CaLaCrMoO6 (space group Pc, monoclinic)
functional: r2SCAN+U
net magnetization: 0.1 μB per atom

NaRhBi (space group Pnma)
functional: r2SCAN+rVV10
net magnetization: 0.0 μB per atom

Ca2FeSbO6 (space group P21/m, monoclinic)
functional: r²SCAN
net magnetization: 0.0 μB per atom

BaY2CoO5 (space group Immm, orthorhombic)
functional: r2SCAN+U
net magnetization: 0.0 μB per atom

Lu2Hf2O7 (space group C2/m)
functional: r2SCAN0
net magnetization: 0.0 μB per atom

Zr6AlO (space group R-3)
functional: r²SCAN
net magnetization: 0.0 μB per atom

BaB2Se6 (space group Cmce, orthorhombic)
functional: r2SCAN+rVV10
net magnetization: 0.0 μB per atom

BaInGeF (space group P4/nmm, tetragonal)
functional: HSE
net magnetization: 0.0 μB per atom

SrGa4 (space group I4/mmm, tetragonal)
functional: r²SCAN
net magnetization: 0.0 μB per atom

YRh3In2 (space group P-3m1, trigonal)
functional: r²SCAN
net magnetization: 0.0 μB per atom

SrLuCuS3 (space group Cmcm, orthorhombic)
functional: r²SCAN
net magnetization: 0.0 μB per atom

AgHg2BSe4 (space group I-4, tetragonal)
functional: HSE
net magnetization: 0.0 μB per atom

Ba2AsCl (space group R-3m, rhombohedral)
functional: HSEsol
net magnetization: 0.0 μB per atom

ScMnSi (space group P-62m, hexagonal)
functional: r2SCAN+rVV10
net magnetization: 0.0 μB per atom

pyrochlore Y2Ge2O7 (space group Fd-3m)
functional: r2SCAN+U
net magnetization: 0.0 μB per atom

NaGdTi2O6 (space group Pmn21, orthorhombic)
functional: r2SCAN+U
remark: the magnetic order is undecided
net magnetization: 0.7 μB per atom

SrYScTe4 (space group Pnma)
functional: r2SCAN+rVV10
net magnetization: 0.0 μB per atom

Na3PO4 (space group Pmn21)
functional: r²SCAN
net magnetization: 0.0 μB per atom

NbMo4 (space group C2/m, monoclinic)
functional: r²SCAN
net magnetization: 0.0 μB per atom

InSnBr3 (space group R3c)
functional: r2SCAN+rVV10
net magnetization: 0.0 μB per atom

Tm2Si2O7 (space group C2/m)
functional: r2SCAN+rVV10
remark: 4f moments left out
net magnetization: 0.0 μB per atom

Ba3Ag2Au3 (space group Cmcm, orthorhombic)
functional: r2SCAN+rVV10
net magnetization: 0.0 μB per atom

BaSiO3 (space group I41/a)
functional: HSE
net magnetization: 0.0 μB per atom

SrSeO4 (space group P21/c)
functional: HSE06+D3
net magnetization: 0.0 μB per atom